Lu2Sc2C3 (space group I2_13, cubic), temperature: 600, carriers: holes, doping: 19
functional: DFT-r2SCAN
AMSET p-type PF_best/PF_worst at 600 K and the optimal doping for the best axis: 1.0
maximum p-type thermoelectric figure of merit at 600 K (assumed κ_L): 0.75
hole deformation potential Ξ_h: 1.6 eV
ion-clamped dielectric constant passed to AMSET: 14.9
relative permittivity ε_r (static, AMSET input): 50.4
effective polar phonon frequency in energy units: 48 meV